| Formula | Method | Result |
|---|---|---|
| a-Ni₀.₅₀Ge₀.₅₀/Ge (contact sample 1, dopant: C_Ge, plane 3, site 1, NN: 4 Ge) | r2SCAN (VASP, relaxed) | segregation energy from the bulk 0.0201 eV; shift of the electron barrier -0.0084 eV; volume added by the dopant -15.9 Å³ |
| In in a void on the film side of the a-Ti₀.₅₀Si₀.₅₀/Si interface (sample 3, site 1, coordinated by 4 Ti and 6 Si) | a tunnelling model on r2SCAN (VASP, relaxed, spin orbit: False) | log10 of the contact resistivity in Ω cm² -8.40 |
| P-for-Si substitution in layer 2 of a-Ti₀.₅₀Si₀.₅₀/Si interface sample 17 (site 4, NN: 3 Ti + 3 Si) | HSE06 with spin–orbit coupling | segregation energy from the bulk -0.585 eV; shift of the electron barrier -0.180 eV |
| As_Si defect with 1 Ti and 4 Si in its coordination shell at site 1 in plane 2 of the Si/a-Ti₀.₅₀Si₀.₅₀ junction (wide sample 1) | PET-MAD (a learned potential, unrelaxed) | segregation energy from the bulk 0.24 eV |
| O/Ru(0001) after exposure to 30 L of O₂ at 200 K | PET-MAD (a learned potential) | adsorption energy of the last O atoms -2.10 eV; mean O adsorption energy -3.05 eV |
| a-Ti₀.₆₂Si₀.₃₈/Si (contact sample 2, dopant: Sb_Si, plane 3, site 2, NN: 4 Si) | a tunnelling model on HSE06 with spin–orbit coupling | log10 of the contact resistivity in Ω cm² -9.32 |
| Σ5 twist (100) grain boundary in Cu with S for its roomy atom and its tight atom taken out | LDA (SIESTA, on a learned potential's structure, single-ζ) | specific resistance 0.7041 fΩ m² |
| B for Si in plane 1 (site 5, with 1 Ti and 4 Si as neighbours) at a contact of amorphous Ti0.50Si0.50 on Si, wide sample 6 | a tunnelling model on HSE06 with spin–orbit coupling | log10 of the contact resistivity in Ω cm² -8.71 |
| amorphous Ti₀.₅₀Si₀.₅₀ contact on Si (sample 14) with Sn in place of the Si atom at site 3 in the film (adjacent to 7 Ti and 3 Si) | HSE06 with spin–orbit coupling | segregation energy from the bulk 0.466 eV; shift of the electron barrier 0.121 eV |
| single molecule of (HO)₂(H₃C)Si-OSiH₃ | OrbMol (a learned potential, on PBE0 structures) | Si-O bond energy 6.060 eV; reaction energy with a CF radical -1.655 eV |
| Σ5(310) grain boundary in W with C at interstitial site 1 and H at interstitial site 2 | r2SCAN (our DFT code, on a learned potential's structure) | specific resistance 2.063 fΩ m² |
| K hopping along O-Si⁴⁺-O at a Si(111)/SiO2 interface, model A (around 1: Si-O-Si 117° and 117°) at -2.4% strain | HSE06 (VASP, on relaxed structures) | formation energy relative to the atom in crystalline Si -6.84 eV; energy change in the hop 3.77 eV |
| O adlayer on a monolayer V film on the Re(0001) substrate | the mean of r2SCAN and BEEF-vdW | O adsorption energy at 1/4 ML -6.40 eV; energy of swapping the top two layers under oxygen 0.76 eV/atom |
| Rh Σ11(113) with P_i at GB site 2 | DFT (r2SCAN) | segregation energy per defect -0.779 eV; boundary energy -0.539 J/m²; excess volume 1.18 Å; specific resistance 0.6154 fΩ m² |
| Σ5(310) Mo grain boundary with P at interstitial site 1 and Cl at the loose substitutional site | PET-MAD (a learned potential, grain ang: 16, relaxed ang: 12) | segregation energy per defect -1.74 eV; boundary energy -1.91 J/m²; excess volume 1.82 Å |
| C-decorated Ru (101̄3) grain boundary (interstitial site 1 + tight substitutional site) | r2SCAN (our DFT code, relaxing) | segregation energy per defect -0.0237 eV; excess volume 0.826 Å; specific resistance 0.6939 fΩ m² |